First-principles data

Within DFT (r2SCAN), tetragonal La5YAu4Hg2 (space group I4mm) is found to have an average volume per atom of 27.1 Å^3/atom.

trigonal NaAlTe2 (space group P-3m1) was studied in DFT (PBEsol) (remark: doubtful), where its mean high-frequency relative permittivity equals 9.207 and its long-wavelength index of refraction (isotropic average) equals 3.034.

Within DFT (r2SCAN), orthorhombic HfNb2Ni6Ga3 (space group Immm) is found to have a density of electronic states g(E) within roughly 0.4 eV on either side of the Fermi level of 0.638 states/eV per atom and a maximum zone-centre phonon frequency ω_max of the modelled cell of 231.2 cm-1.

tetragonal Sc2Pt4Cu2B (space group I4/mmm) was studied in DFT (r2SCAN), where its ΔHf equals -0.77 eV/atom.

orthorhombic ordered Si0.5Ge0.5 (space group Pmma) (+1.5% biaxial strain in the (010) plane) was studied in DFT (r2SCAN), where its cell length a equals 3.980 Å, its unit-cell parameter b equals 3.902 Å, its unit cell dimension c equals 5.627 Å, its ρ equals 3.828 g/cm^3, its nearest-neighbor distance averaged over all atoms equals 2.404 Å and its shortest Si–neighbor distance in the first coordination shell equals 2.397 Å.

monoclinic HfO2 (space group P21/c) (+1% biaxial strain in the (010) plane) was studied in DFT (r2SCAN), where its maximum distance from Hf to its first-shell neighbors equals 2.265 Å and its εzz (z normal to the (010) plane) equals -0.865 %.

Within DFT-LDA, orthorhombic Ba2Ga3Si (space group Amm2) is found to have a density of electronic states g(E) within roughly 0.4 eV on either side of the Fermi level of 0.603 states/eV per atom.

orthorhombic PbSi3CGe3 (space group Pmm2) was studied in hybrid DFT (HSE06) (remark: doubtful), where its theoretical Eg equals 0.48 eV.